When ordered Hg0.5Cd0.25Zn0.25S (space group P2, No. 3) is calculated with r²SCAN, the D_calc is 6.10 g cm⁻³, the E_hull (compound itself excluded from the hull) is 25 meV/atom and the cohesive energy per atom is 2.45 eV per atom.
We ran r2SCAN+U on Ti3GeO8 (space group P-4m2, No. 115) and found that its D_calc is 4.23 g cm⁻³ and its E_hull (compound itself excluded from the hull) is 32 meV/atom.
When V2RuHg (space group P4/nmm) is calculated with r²SCAN, the D_calc is 10.70 g cm⁻³, the E_hull (compound itself excluded from the hull) is 186 meV/atom, the cohesive energy per atom is 4.12 eV per atom and the total DOS at the Fermi energy is 0.60 per eV per atom.
When ZnSc2Se4 (space group Fd-3m) is calculated with r2SCAN+rVV10, the D_calc is 4.75 g cm⁻³, the E_hull (compound itself excluded from the hull) is 14 meV/atom and the cohesive energy per atom is 4.61 eV per atom.